ordered NaCl₀.₇₅Br₀.₂₅ (Pm3̄m); MACE-MPA-0+D3(BJ) (machine-learned potential); V/N 22.9 Å³/atom
SrYScTe4 (P2/m), +1.6% biaxial strain in the (001) plane; r2SCAN; calculated min. direct gap 1.051 eV
BeZn₂S₃ (P3m1); HSE06; calculated min. direct gap 4.018 eV; hole conductivity effective mass (directional harmonic mean) 0.453 mₑ
Au₂AgZn (P4/mmm), 6 GPa; SOGGA; density of states within about 0.2 eV of the Fermi energy 0.282 states/eV per atom; avg. Fermi velocity vF 9.871 10⁵ m/s
Ti2GeN (R-3m); HISS; density of states within about 0.2 eV of the Fermi energy 0.418 states/eV per atom; avg. Fermi velocity vF 5.837 10⁵ m/s; Voigt–Reuss–Hill shear modulus 45.04 GPa; Young's modulus E in the Hill approximation 125.2 GPa; elastic constant C11 295.0 GPa; elastic constant C12 157.6 GPa
W4S3Se5 (P3m1), -2.4% biaxial strain in the (0001) plane; M08-SO; calculated band-gap energy 3.04 eV
CdZn3Se2STe (Cm); PBEsol (remark: doubtful: the gap is so narrow that the bands may be inverted); conduction-band effective mass 0.08 mₑ
OsIr₇ (Fm3̄m); MS0; formation energy 0.01 eV per atom
LuFCl₂ (C2/c), 4 GPa; r2SCAN (remark: without LO-TO splitting); maximum zone-center phonon frequency (no LO-TO splitting) 515 cm-1
ordered Mg₀.₅Cd₀.₅S (P1); r2SCAN; V/N 23.3 Å³/atom
Ta₅W (P3̄m1), 8 GPa; r2SCAN; V/N 17.0 Å³/atom
TaRh₂B₄ (Immm), +1.5% [001] uniaxial strain, lateral dimensions fixed; r2SCAN (remark: without LO-TO splitting); maximum zone-center phonon frequency (no LO-TO splitting) 714 cm-1
CuInTe₂ (R3m); MS-B86bl (remark: doubtful: it includes the strain energy of another functional's geometry); formation energy -0.22 eV per atom [lab value: CuInTe2 (I-42d): formation enthalpy -107.1 kJ/mol]
HfSn₄S₁₀ (C2/m); rVV10; lowest zone-center optical phonon frequency (negative if imaginary) 35.76 cm-1
Ti₆InBi (P6̄m2); PBEsol; lowest zone-center optical phonon frequency (negative if imaginary) 68.61 cm-1
RbSrMg4 (F-43m); PET-OMAD-S (machine-learned potential); polycrystalline longitudinal sound velocity 3.928 km/s; aggregate shear-wave velocity VS 2.293 km/s; Debye temperature ΘD from the average sound velocity 236.7 K